Computed values

Calculations on Ga3 Ni1 Zr2 (R-3m) with DFT (r2SCAN) yield an a of 5.220 Å, a lattice constant c of 12.28 Å, a crystal density of 7.741 g/cm3, a mean NN distance of 2.678 Å and an average distance d_avg from Zr to the 16 nearest atoms of 3.054 Å.

Calculations on CaMgAg4 (F-43m) with DFT (r2SCAN) yield an a of 7.898 Å, a crystal density of 6.686 g/cm3 and a mean NN distance of 2.947 Å.

With DFT (r2SCAN), we obtain for Ge2 Hf1 V2 Zr1 (I4mm) an electronic DOS in a window of about ±0.2 eV centered on the Fermi energy of 0.486 states/eV per atom.

With DFT (r2SCAN), we obtain for Sr3N2 (strontium nitride) (R-3c) a volume per atom of 22.5 Å³/atom.

With TASK, we obtain for C1 Co2 Ru1 Sc1 (P4/mmm) a net magnetic moment μ of 0.28 μB/atom.

With PET-OMat-S (machine-learned potential), we obtain for Cu4 Hg1 (I4/m) (uniaxially strained by -1% along [110]) a volume per atom of 13.8 Å³/atom.

Calculations on Ag1 Y4 Zn1 (P4/mmm) with MACE-MPA-0 (machine-learned potential) yield a G_H of 24.83 GPa, a Young's modulus (Voigt–Reuss–Hill average) of 63.77 GPa, a C11 of 80.62 GPa, a C12 of 30.11 GPa, a C13 of 38.48 GPa and a C33 of 68.19 GPa.

With DFT (PBEsol), we obtain for Cu3 Ge2 Si1 Zr3 (P-62m) a volume per atom of 15.6 Å³/atom.

With r²SCAN+rVV10, we obtain for Ag8 F6 S1 (R-3) (ε_biax = +1.5% in the (10-10) plane, all other strains zero) a total energy per atom referenced to zero strain of 3.386 meV atom⁻¹ and an average in-plane stress (tensile positive) of 2.238 GPa.

With PET-OMat-S (machine-learned potential), we obtain for C3 Ta2 Ti2 (C2/m) (using the Cr2Ta2C3 cell parameters) a wavenumber of the lowest-lying optical phonon at the Brillouin zone centre (negative if imaginary) of 148.1 cm^-1.

With hybrid DFT (HSE06), we obtain for As1 Ga3 N3 Sb1 (Cm) a volume per atom of 15.1 Å³/atom.

With hybrid DFT (HSE06), we obtain for K1 Sc1 Te2 (R3m) a volume per atom of 35.8 Å³/atom.

With DFT (PBEsol), we obtain for Pt9MgAl2 (P-3m1) (on the lattice of Pt9Al2Ga) an electronic DOS in a window of about ±0.4 eV centered on the Fermi energy of 0.625 states/eV per atom.

With hybrid DFT (HSE06), we obtain for Pb1 Si6 Sn1 (P-42m) (using the SnGeSi6 cell parameters) a calculated E_g (direct) of 0.201 eV.

Calculations on Cd2SeTe (P3m1) with DFT (PBEsol) (remark: doubtful: the gap is so narrow that the bands may be crossed or inverted) yield a calculated E_g (direct) of 0.117 eV.

With DFT (r2SCAN), we obtain for half-Heusler TaRuSb (uniaxially strained by +3.6% along [001]) a crystal density of 11.34 g/cm3, a mean NN distance of 2.679 Å, a minimum distance from Ta to its nearest neighbors of 2.679 Å, a longest center-to-vertex distance in the Ta coordination polyhedron of 2.679 Å and a mean lateral strain ε_lat of -1.129 %.

With PET-OMAD-S (machine-learned potential), we obtain for Al6 As1 P5 (C222) a θ_D^el of 480.6 K.

With MS-PBEl, we obtain for Ge1 O4 V1 (I-4) (uniaxially strained by -2% along [001]) a max. atomic spin moment m_s of 0.948 μ_B.

Calculations on Ag1 Au1 Rb2 Se2 (C2/m) with hybrid DFT (HSE06) yield an average electron effective mass of 0.35 m_e.

Calculations on Ag1 Cu2 Ru3 (P3m1) (using the Ru3Ir2Ag cell parameters) with WC yield a net magnetic moment μ of 0.09 μB/atom.

With PET-OMat-S+D3(BJ) (machine-learned potential), we obtain for Bi1 Ge1 Te3 (R-3) a volume per atom of 32.2 Å³/atom.

With optB86b-vdW, we obtain for Pb3GeTe8 (P422) (remark: doubtful: it includes the strain energy of another functional's geometry) an E_form of -0.14 eV/atom.

Calculations on V1 Zn1 (P21/m) with hybrid DFT (HSE06) yield an E_form of 0.01 eV/atom.

Calculations on Cu1 Lu1 Si1 (P63mc) with DFT (r2SCAN) yield an electronic DOS in a window of about ±0.2 eV centered on the Fermi energy of 0.189 states/eV per atom.